r2SCAN+U+rVV10 run on CrF5 (P2_1, No. 4) finished: modulus of rigidity = 10.2 GPa, tensile modulus = 24.9 GPa, ν = 0.22, calculated density = 3.20 g cm⁻³, bulk modulus B = 14.3 GPa, elastic anisotropy (universal index) = 0.56
r²SCAN run on BiPd15Y4 (P4/mmm, No. 123) finished: number of electrons in occupied 6p states per Bi atom = 2.9, centre of gravity of the occupied Bi 6p states with respect to the Fermi energy = -4.63 eV
r2SCAN shifted to the HSE06 gap run on Ta2AgLaO7 (I-4m2, No. 119) finished: refractive index in the long-wavelength limit = 2.03, high-frequency dielectric constant ε∞ = 4.10, 589 nm refractive index = 2.07, long-wavelength refractive-index anisotropy = 0.107, birefringence Δn at 589 nm = 0.117, νd = 32
r2SCAN+U+rVV10 run on InCo2Br8 (C2/m, No. 12) finished: shortest Co–Br distance = 2.33 angstrom, shortest In–Br distance = 2.66 angstrom